DFT results

| crystal | case | theory | remark | core-level Si 2p3/2 binding energy (from the vacuum level of the adsorbate-free surface, calibrated to one measured line) [eV] | core-level Si 2p3/2 binding-energy shift (relative to the substrate's own line) [eV] |
|---|---|---|---|---|---|
| H/Si(100)-(2×1) (1 ML, one H per dimer atom) | surface Si atom (bonded to 2 Si, and to 2 F of the adsorbate; level with the adsorbate-free surface's top heavy atom) beside reacted F2 (split into 2 × F (on Si)), adsorbed at an areal density of 0.85/nm² | HSE06 ΔSCF on r2SCAN+rVV10 geometries | other products may be lower | 106.24 | 2.33 |